First-principles data

a mean-field microkinetic model on RPBE//rev-vdW-DF2 (worse than guessing on published processes) gives thermal atomic layer deposition of Mo on Mo(110) using MoCl5, O2 and CH3OH, pulsed in that order (doses: 10 Pa for 2 s then 100 Pa for 10 s then 100 Pa for 10 s, with 5 s purges) (remark: this model missed its lab check; saturation is unsure, as dense layers rebuild the surface; no growth of Mo, with solid Mo4O11 favoured; that may be false, as this functional puts deposition too far uphill) a net number of Mo atoms deposited per unit area per cycle at 100 °C of 0.00 atoms/nm², a net number of Mo atoms deposited per unit area per cycle at 200 °C of 0.00 atoms/nm², a net number of Mo atoms deposited per unit area per cycle at 300 °C of 0.00 atoms/nm² and a net number of Mo atoms deposited per unit area per cycle at 400 °C of 0.00 atoms/nm².